* amorphous In-Ga-Zn-O (In:Ga:Zn = 1:3:6), metal with a share of the trapped electrons at an O vacancy (charge 0): HSE06 ΔSCF on r2SCAN geometries (remark: not checked against measurements; a learned potential made the glass; some sites may ionize in a larger cell; some sites include a lasting rearrangement of the glass) average Ga 2p chemical shift at 19 gallium sites from the mean gallium binding energy in the defect-free film -0.29 eV, minimum Ga 2p core-level binding-energy shift over 19 Ga sites (relative to the Ga mean in the defect-free film) -0.98 eV, E<sub>b</sub>(Ga 2p, highest of 19 Ga sites) − E<sub>b</sub>(Ga 2p, defect-free film mean) 0.78 eV, 1σ of the Ga 2p CLS (N = 19 sites with Ga as that atom) 0.39 eV